PBEsol run on Li2CdSiS2Te2 (#5) finished: mass density = 4.028 g cm⁻³, nearest-neighbor distance averaged over all atoms = 2.358 Å, unit cell dimension a = 12.86 Å, cell length b = 5.833 Å, c-axis lattice parameter = 5.682 Å, conventional unit-cell parameter β = 113.6 °
PBEsol run on MgNbFeAl (#216) finished: mass density = 5.819 g cm⁻³, nearest-neighbor distance averaged over all atoms = 2.647 Å, unit cell dimension a = 6.112 Å, mean bond length between the Fe site and its 8 nearest neighbours = 2.647 Å
r²SCAN run on HgTiPt6 (P4/mmm) finished: mass density = 18.68 g cm⁻³, nearest-neighbor distance averaged over all atoms = 2.750 Å, unit cell dimension a = 3.975 Å, c-axis lattice parameter = 7.982 Å, mean bond length between the Hg site and its 12 nearest neighbours = 2.874 Å
HSE06 run on BaCaMg4As4 (#65) finished: mass density = 3.896 g cm⁻³, nearest-neighbor distance averaged over all atoms = 2.826 Å, unit cell dimension a = 6.018 Å, cell length b = 13.54 Å, c-axis lattice parameter = 6.009 Å, mean bond length between the As site and its 4 nearest neighbours = 2.660 Å